PBE0 predicts that GaMgNO (space group Pca2₁) has a calculated direct band gap of 4.149 eV.
HSE06 predicts that Al₄SrS₇ (space group C2/c) (-2% uniaxial strain along [010]) has a calculated direct band gap of 3.893 eV.
TASK gives Sc₂O₂Se (space group P3̄m1) a calculated direct band gap of 3.040 eV.
HSE06 gives TiYNO₂ (space group I2₁2₁2₁) a calculated direct band gap of 2.797 eV.
GFN1-xTB (tight binding) predicts that Mo3S5Se (space group P3m1) (remark: doubtful: it relaxed to a cell whose proportions differ from the given one's by over 8%) has a calculated direct band gap of 0.835 eV.
mTASK predicts that zinc metagermanate (space group Amm2) (+3% uniaxial strain along [010]) has a calculated direct band gap of 3.132 eV.
r2SCAN gives Ga5P4Sb (space group I-4) a calculated direct band gap of 1.844 eV.
DD-r²SCANH predicts that KCs2F3 (space group I4/mmm) has a calculated direct band gap of 8.083 eV.
CAM-B3LYP predicts that cubic diamond (carbon) (+2.4% biaxial strain in the (110) plane) has a calculated direct band gap of 9.499 eV, a strain energy per atom of 24.88 meV per atom and a mean in-plane stress (negative in compression) of 28.71 GPa. In experiments on unstrained C (diamond, Fd-3m), the smallest direct gap is 7.12 eV (single crystal, 133 K, reflectance).
r²SCAN+rVV10 predicts that W₂Se₃Te (space group P3m1) (+3% biaxial strain in the (0001) plane) has a calculated direct band gap of 0.811 eV.
MVS predicts that Ba2MgCdZn2Se6 (space group C2/m) (+1.6% biaxial strain in the (010) plane) has a calculated direct band gap of 2.777 eV.
r2SCAN predicts that CdNa₂SiSe₄ (space group I4̄2m) has a calculated direct band gap of 2.504 eV.
HSE06 predicts that RbClF₂ (space group C2/m) has a calculated direct band gap of 5.636 eV.
PBEsol0 predicts that Cs2TeO4 (space group I4/mmm) has a calculated direct band gap of 4.258 eV.
DD-r²SCANH+SOC predicts that HfNa₂BrI₅ (space group I4mm) has a calculated direct band gap of 4.046 eV.
HISS predicts that AlY₂N₃ (space group Immm) has a calculated direct band gap of 2.906 eV.